Simulation summary

| compound | case | theory | remark | result |
|---|---|---|---|---|
| amorphous SiO$_{2}$ with a surface F density of 4.1 nm⁻² | reaction Ru(tmm)(CO)3 → Ru(tmm)(CO)2* + CO (Ru(tmm)(CO)3 = tricarbonyl(trimethylenemethane)ruthenium), 1.45 nm² supercell | rev-vdW-DF2//r2SCAN+rVV10 | r2SCAN+rVV10 missed its lab check on barriers; a lower path may exist; one patch of a glass that a learned potential made; the slab has a lower form | activation energy from the adsorbed state 2.07 eV; transition-state energy relative to the separated reactants 1.49 eV |
| Si(100)-(2×1), with one H on each dimer atom | reaction Si-H* + Sn(NMe2)4 → Si-Sn(NMe2)3* + HNMe2 (ligand exchange on a hydrogen-ended surface), 1.18 nm² cell | HSE06-D3(BJ)//r2SCAN+rVV10 | not checked against measurements | activation barrier relative to the adsorbed state 0.50 eV; transition-state energy relative to the separated reactants -0.30 eV; reverse activation energy from the adsorbed products 1.23 eV; overall kinetic barrier for reaction and desorption (largest cumulative climb between any state and a later one) 0.50 eV |
| (0001) surface of β-Si$_{3}$N$_{4}$ covered by 6.0 NH$_{2}$ and 6.0 NH per nm² | reaction N-SiH(NMe2)2* + NH3 → N-SiH(NH2)(NMe2)* + HNMe2 (co-reactant's ligand exchange; following N-H* + SiH(NMe2)3 → N-SiH(NMe2)2* + HNMe2; the grafted Si is bonded to one NH of the surface), 1.50 nm² surface cell | RPBE//r2SCAN+rVV10 | r2SCAN+rVV10 missed its lab check on barriers | activation barrier relative to the adsorbed state 1.82 eV; transition-state energy relative to the separated reactants 1.80 eV; reverse activation energy from the adsorbed products 1.82 eV |
| hydroxylated monoclinic ZrO2(001), with 7.5 bridging OH per nm² | reaction O-H* + HfCp(NMe2)3 → O-Hf(C5H5)(NMe2)2* + HNMe2 (first ligand exchange), 1.07 nm² supercell | r2SCAN+rVV10 | this method missed its lab check on barriers; crowded by its periodic images | energy barrier relative to the adsorbed reactants 0.22 eV; transition-state energy relative to the separated reactants -1.15 eV; reverse activation energy relative to the adsorbed products 0.48 eV |
| bare TiN(100) | reaction [C2H6N]* + RuCp2 → C5H5* + [C2H6N]Ru(C5H5) (RuCp2 = bis(cyclopentadienyl)ruthenium) at a full inhibitor layer of bis(dimethylamino)dimethylsilane (bound by SiMe2(NMe2)2 → SiC4H12N* + C2H6N*; 1.1 per nm²), 1.78 nm² cell | r2SCAN+rVV10 | not checked against measurements; a structure isn't fully relaxed; from a constrained structure, not a true saddle; its electronic state is in doubt | activation energy from the adsorbed state 3.59 eV |
| (001)-(2×1) surface of Si, clean away from the reaction site | reaction H* + H* → H2(g) (recombinative desorption) at neighbouring atoms of two dimers in one row (Si-H and Ge-H), 2.36 nm² surface cell | RPBE//r2SCAN+rVV10 | r2SCAN+rVV10 missed its lab check on barriers; the reference surface relaxed to a lower form | energy barrier 1.69 eV; reverse activation energy from the adsorbed products 0.82 eV |
| hydroxyl-terminated α-Al$_{2}$O$_{3}$(0001), 15.3 bridging OH per nm² | reaction O-H* + AlBr3 → O-AlBr2* + HBr (first ligand exchange), 1.37 nm² surface cell | rev-vdW-DF2//r2SCAN+rVV10 | r2SCAN+rVV10 missed its lab check on barriers | activation barrier relative to the adsorbed state 1.09 eV; transition-state energy relative to the separated reactants -1.60 eV; reverse activation energy from the adsorbed products 0.39 eV; overall kinetic barrier for reaction and desorption (largest cumulative climb between any state and a later one) 1.25 eV |